- Sn2Se3Te (P-6m2): rev-vdW-DF2 average DOS within approximately ±0.4 eV of the Fermi level 0.475 states/eV per atom
- chromium nickel phosphide (Cr₃NiP₄) (Cm): PET-OMat-S (machine-learned potential) transverse elastic wave velocity in the polycrystal 4.116 km/s, Debye temperature from elastic wave velocities 586.3 K
- GeMn₂F₆ (P-31m): r2SCAN atomic volume 13.7 Å³/atom
- MnCo2Pt5Ni2 (P2/m): PBEsol (remark: without LO-TO splitting) top zone-centre optical mode 259 cm-1
- Ta3MoO8 (I4/mmm): SevenNet-l3i5 (machine-learned potential) minimum optical phonon frequency ω_min at the Γ point (imaginary modes negative) -214.2 cm-1
- carbon dioxide-I, at 1.5 GPa: LDA electron effective mass 1.77 mₑ
- niobium silicide (Nb₃Si₂) (P4/mbm), (110) biaxial strain, ε = -3%: PBEsol atomic volume 15.0 Å³/atom
- Cs2LiRhF6 (Fm-3m): r²SCANh onset energy of strong light absorption (abs. coeff. 10/μm) 6.556 eV, reflectivity R(λ = 589 nm) 5.858 %, refractive index at 589 nm 1.639, extinction coefficient k at 589 nm 0.000, refractive index at 193 nm 2.068, extinction coefficient k at 193 nm 0.066
- AuBi intermetallic (P2₁/m): rMS-RPBEl average DOS within approximately ±0.2 eV of the Fermi level 0.395 states/eV per atom, mean Fermi velocity ⟨vF⟩ 10.24 10⁵ m/s
- Cu₂AlGaSSe₃ (P1): PBEsol transverse elastic wave velocity in the polycrystal 2.522 km/s, Debye temperature from elastic wave velocities 306.8 K
- Ni₂CoAl₄ intermetallic (R-3m): MACE-MPA-0 (machine-learned potential) (remark: doubtful: it relaxed to a cell whose proportions differ from the given one's by over 8%) elastic stiffness c44 48.02 GPa, polycrystalline Poisson's ratio ν (Hill average) 0.420, longitudinal acoustic velocity (polycrystalline average) 5.334 km/s, transverse elastic wave velocity in the polycrystal 1.976 km/s, Debye temperature from elastic wave velocities 272.4 K
- Cs2NaScCl6 double perovskite (Fm-3m), +2% biaxial strain in the (001) plane, other dimensions held: PBEsol (remark: doubtful: the result may have an error that comes from the set-up or the analysis) electron effective mass 2.88 mₑ
- RuNi₆Cu intermetallic (P4/mmm): PBEsol minimum optical phonon frequency ω_min at the Γ point (imaginary modes negative) 149.6 cm-1
- BaSr₄Mg intermetallic (Amm2): BEEF-vdW (remark: doubtful: it includes the strain energy of another functional's geometry) enthalpy of formation 0.05 eV atom⁻¹
- chalcopyrite CdSiAs2 (I-42d), -1% uniaxial strain along [001]: HSE06 atomic volume 23.9 Å³/atom
- Pt₇Ni intermetallic (Fm-3m), uniaxial strain ε = -2% along [111]: EAM (force field) strain-induced change in total energy 4.775 meV atom⁻¹, uniaxial tensile stress (negative in compression) -5.264 GPa